A B dopant on a Si site (B_Si) in low quartz (SiO2) (charge +1, spin 1, about C2 symmetry, nucleus: O with 2 Si at 1.59 to 1.63 Å, 2.61 Å from the atom with the most spin, mean of 2 alike) was studied in DD-PBE0 on HSE06 geometries (remark: a lower, rearranged state exists; HSE06, which gave the structure, may spread the hole too far), where its isotropic ¹⁷O HFCC equals -2.87 MHz, its electron–nuclear dipolar coupling constant T for ¹⁷O (A∥ = A_iso + 2T) equals -3.60 MHz, its ¹⁷O nuclear quadrupole coupling e²Qq/h equals -5.74 MHz and its net spin within the atom's Voronoi cell equals 0.036 electrons. As on O's site in monoclinic HfO2 (space group P21/c) (charge +2, spin 1/2, on the O site with 3 Hf at a mean 2.08 Å, about C1 symmetry, nucleus: O with 3 Hf at 2.09 to 2.21 Å and 1 As at 2.25 Å, 2.25 Å from the atom with the most spin) was studied in HSE (remark: this charge is never the stable one), where its isotropic ¹⁷O HFCC equals -21.2 MHz, its electron–nuclear dipolar coupling constant T for ¹⁷O (A∥ = A_iso + 2T) equals -9.20 MHz, its ¹⁷O nuclear quadrupole coupling e²Qq/h equals 2.33 MHz, its ηQ equals 0.85, its net spin within the atom's Voronoi cell equals 0.057 electrons and its net s-electron spin within the atom's projector augmented-wave sphere equals 0.003 electrons.